Crystal & Case & Method & Remark & Result \\
\hline
reaction Si3H8* → SiH3SiHSiH3* + H* on Si-terminated CoSi2(111) precovered with 6.3 CH2CHCH2 per nm² & A = 1.12 nm² & harmonic transition-state theory on RPBE//rev-vdW-DF2 & the surface itself rearranges; an adsorbed state may be short-lived; the search may have missed a lower arrangement of the layer; the barrier may be too low, as DFT didn't follow the whole path & log10 of the reverse rate constant in s⁻¹ at 300 °C, per site at unit coverages -1.3 \\
BH3(a) → BH2(a) + H(a) on the Mo(110) surface with a preadsorbed boron density of 23.2 atoms/nm² & A = 1.12 nm² & harmonic transition-state theory on rev-vdW-DF2 & this method missed its lab check on clean surfaces' barriers; an adsorbed state may be short-lived & log10 of the reverse rate constant in s⁻¹ at 300 °C, per site at unit coverages 8.8 \\
surface reaction SiH4* → SiH3* + H* over Ru(0001) in the presence of 1.9 adsorbed acac groups per nm² & 1.59 nm² cell, acac: acetylacetonate & harmonic transition-state theory on optB88-vdW//rev-vdW-DF2 & the same calculation in rev-vdW-DF2 missed its lab check on clean surfaces' barriers; a bond is so stretched that an adsorbate may be little more than its pieces; may be too fast, as any rise to the separated fragments isn't counted & log10 of the reverse rate constant in s⁻¹ at 300 °C, per site at unit coverages 9.6 \\
loss of one Cl atom from adsorbed SiClF to the surface, forming SiF* and Cl*, on Si-terminated MoSi2(112) in the tetragonal phase & - & harmonic transition-state theory on RPBE//rev-vdW-DF2 & the surface itself rearranges & log10 of the reverse rate constant in s⁻¹ at 300 °C, per site at unit coverages 6.9 \\
TaI5* + Al* → TaI4* + AlI* on Al-terminated Al3Ta(110) & - & harmonic transition-state theory on r2SCAN+rVV10//rev-vdW-DF2 & the same calculation in rev-vdW-DF2 missed its lab check on barriers; the surface itself rearranges; close to its periodic image, so may depend on the cell's size & log10 of the reverse rate constant in s⁻¹ at 300 °C, per site at unit coverages 3.6 \\
reaction TiCpCl3* + H* → TiCl3* + CpH* on N/Ti-terminated TiN(100) & - & harmonic transition-state theory on rev-vdW-DF2 & this method missed its lab check on barriers; the saddle is only one stage's, and another may be higher; DFT didn't follow the whole path & log10 of the reverse rate constant in s⁻¹ at 300 °C, per site at unit coverages 11.1 \\
the reaction SiI2OCH(CH2N(CH3)2)(CH3)* → dmap* + SiI2* on Ni-terminated δ-Ni2Si(100) (axes b < a < c) & dmap: 1-dimethylamino-2-propoxide & harmonic transition-state theory on optB88-vdW//rev-vdW-DF2 & the same calculation in rev-vdW-DF2 missed its lab check on barriers; a bond is so stretched that an adsorbate may be little more than its pieces; a lower path, on which other bonds change too, may exist & log10 of the reverse rate constant in s⁻¹ at 300 °C, per site at unit coverages 3.5 \\
the reaction CN* → C* + N* on Rh(111) precovered with 4.0 C per nm² & 1.01 nm² cell & harmonic transition-state theory on rev-vdW-DF2 & this method missed its lab check on clean surfaces' barriers & log10 of the reverse rate constant in s⁻¹ at 300 °C, per site at unit coverages -0.1 \\
Co(CH2CHCH2)(CO)3(ads) → Co(CO)3(ads) + CH2CHCH2(ads) on mixed-terminated (Co/Si) CoSi(100) & - & harmonic transition-state theory on r2SCAN+rVV10//rev-vdW-DF2 & the same calculation in rev-vdW-DF2 missed its lab check on barriers; the slab's lower magnetic state isn't used & log10 of the reverse rate constant in s⁻¹ at 300 °C, per site at unit coverages -13.6; log10 of the probability of reaction per surface impingement from the gas at 300 °C 0.0 \\
reaction Al(CH3CH(CH2)CH3)2(Cp)* → Al(CH3CH(CH2)CH3)(Cp)* + CH3CH(CH2)CH3* on Al-terminated RuAl(100) & - & harmonic transition-state theory on RPBE//rev-vdW-DF2 & - & log10 of the reverse rate constant in s⁻¹ at 300 °C, per site at unit coverages 4.3; log10 of the probability of reaction per surface impingement from the gas at 300 °C -14.6 \\
formation of SiH* and iPr-amd* from SiHN(C(CH3)(NCH(CH3)2))(CH(CH3)2)* on the NiSi(111) surface terminated by Ni and Si atoms & iPr-amd: N,N'-diisopropylacetamidinate & harmonic transition-state theory on RPBE//rev-vdW-DF2 & the saddle has no imaginary mode on a rigid slab & log10 of the reverse rate constant in s⁻¹ at 300 °C, per site at unit coverages 1.7 \\
AlH(CH3)2* + TiI4* -> AlH(CH3)2I* + TiI3* on γ-TiAl(110) with Al termination & - & harmonic transition-state theory on RPBE//rev-vdW-DF2 & an adsorbate has partly split; may include the slab's own magnetism; close to its periodic image, so may depend on the cell's size; only an estimate, as no saddle converged & log10 of the reverse rate constant in s⁻¹ at 300 °C, per site at unit coverages 6.7 \\